Computed values

Task: estimate the vdW-DF2 result for a Ga atom occupying a Zn lattice site (Ga(Zn)) (site 3 of 3) in SrZn11 (space group #141) (1 out of 22).
Answer: density of states within about 0.4 eV of the Fermi level 0.241 states/eV per atom

Q: What does BEEF-vdW give for a Ga atom occupying an Al lattice site (Ga(Al)) in Pd2CuAl4 (space group #123) (1 out of 16)?
A: The density of states within about 0.4 eV of the Fermi level is 0.299 states/eV per atom.

Task: estimate the hybrid DFT (HSE06) result for Mo2Ge3 (space group #12).
Answer: density of states within about 0.4 eV of the Fermi level 0.385 states/eV per atom

Q: What does hybrid DFT (HSE06) give for Li2IrSi3 (space group P63/mmc)?
A: The density of states within about 0.4 eV of the Fermi level is 0.212 states/eV per atom.

Q: What does DFT (r2SCAN) give for Pd substituting for Ir (13-fold site) in Ti5MnIr6 (space group Immm) (1 in 12)?
A: The density of states within about 0.4 eV of the Fermi level is 0.644 states/eV per atom, the spin polarisation near the Fermi level is -14.88 %, the net spin moment of the cell is 5.828 μB and the largest spin moment on one atom is 3.876 μB.

Q: What does DFT (PBEsol) give for a Nb atom occupying a Zr lattice site (Nb(Zr)) (site 1 of 3) in ZrVN2 (space group #156) (16.7% Nb doping)?
A: The density of states within about 0.4 eV of the Fermi level is 0.636 states/eV per atom.

Q: What does DFT (r2SCAN) give for a neutral Se vacancy (site 4 of 8) in a sheet of Zr2TaSnSe8 (36-atom cell)?
A: The density of states within about 0.4 eV of the Fermi level is 0.202 states/eV per atom.

Task: estimate the DFT (r2SCAN) result for an In atom occupying a Si lattice site (In(Si)) (next to 4 Hf and 5 Pd) in HfPdSi (space group #11) (1 out of 12).
Answer: density of states within about 0.4 eV of the Fermi level 0.288 states/eV per atom

Q: What does DFT (r2SCAN) give for La2AuGe (space group #123)?
A: The density of states within about 0.4 eV of the Fermi level is 0.758 states/eV per atom.

Task: estimate the SCAN+rVV10 result for a Cr atom occupying a Fe lattice site (Cr(Fe)) in FeRh2S4 (space group #141) (1 out of 4).
Answer: density of states within about 0.4 eV of the Fermi level 0.473 states/eV per atom, spin polarisation near the Fermi level -3.43 %, net spin moment of the cell 12.3 μB and largest spin moment on one atom 3.003 μB

Q: What does GAM give for a neutral missing Ru atom (v(Ru)) (next to 4 Al, 2 Nb and 2 Ti) in TiNb2Ru6Al3 (space group #139) (supercell of 24 atoms)?
A: The density of states within about 0.4 eV of the Fermi level is 0.393 states/eV per atom.

Task: estimate the DFT (LDA) result for Ni5InSn2 (space group #65).
Answer: density of states within about 0.4 eV of the Fermi level 0.628 states/eV per atom

Task: estimate the DFT (r2SCAN) result for Cu substituting for Ir in IrPtSn4 (space group P4/mmm) (1 in 4) (remark: doubtful).
Answer: density of states within about 0.4 eV of the Fermi level 0.304 states/eV per atom

Q: What does HISS give for neutral antisite Ni on the Zn sublattice (Ni(Zn)) (next to 10 Zn) in YNiZn11 (space group #2) (supercell of 26 atoms)?
A: The density of states within about 0.4 eV of the Fermi level is 0.323 states/eV per atom.

Q: What does optPBE-vdW give for Pd6Ga6AlCd2 (space group R-3) (remark: doubtful)?
A: The density of states within about 0.4 eV of the Fermi level is 0.369 states/eV per atom.

Task: estimate the DFT (r2SCAN) result for In substituting for Ni in L12 Ni3Fe (space group Pm-3m) (16.7% In).
Answer: density of states within about 0.4 eV of the Fermi level 0.831 states/eV per atom, spin polarisation near the Fermi level -63.74 %, net spin moment of the cell 9.288 μB and largest spin moment on one atom 3.094 μB

Task: estimate the rVV10 result for a Pt atom occupying a Ta lattice site (Pt(Ta)) (site 3 of 3) in 4H(a)-TaSe2 (6.25% Pt doping) (remark: doubtful: the cells may differ in a second way, such as a distortion that only some of them made, so their differences needn't come from the stated change).
Answer: density of states within about 0.4 eV of the Fermi level 0.580 states/eV per atom

Task: estimate the DFT (r2SCAN) result for a Zn atom occupying an Al lattice site (Zn(Al)) in In2AlSb3 (space group #1) (1 out of 6).
Answer: density of states within about 0.4 eV of the Fermi level 0.374 states/eV per atom

Q: What does r2SCAN+rVV10 give for Ti3Al (space group I4/mmm)?
A: The density of states within about 0.4 eV of the Fermi level is 0.993 states/eV per atom.

Task: estimate the TASK result for rocksalt InAs.
Answer: density of states within about 0.4 eV of the Fermi level 0.487 states/eV per atom

Task: estimate the DFT (PBEsol) result for Y3SnC (space group #166).
Answer: density of states within about 0.4 eV of the Fermi level 0.412 states/eV per atom

Task: estimate the DFT (PBEsol) result for Fe2Co3Pd3 (space group P3m1).
Answer: density of states within about 0.4 eV of the Fermi level 1.072 states/eV per atom, spin polarisation near the Fermi level -52.17 % and largest spin moment on one atom 2.792 μB

Q: What does DFT (LDA) give for Zr4NiGe (space group I422)?
A: The density of states within about 0.4 eV of the Fermi level is 1.135 states/eV per atom.

Task: estimate the r2SCAN+SOC result for a neutral missing Ir atom (Va(Ir)) in V2Ru5Ir (space group #38) (supercell of 32 atoms).
Answer: density of states within about 0.4 eV of the Fermi level 1.050 states/eV per atom